First-principles data

Within PBEsol, La₃FeAl₂O₉ (space group P4/mmm) ((001) in-plane biaxial strain of -3.6%, no out-of-plane cell relaxation) is found to have a net magnetic moment of 0.15 μB per atom. A sheet of YSnSbS₄ was studied in AM05, where its calculated band gap equals 1.02 eV.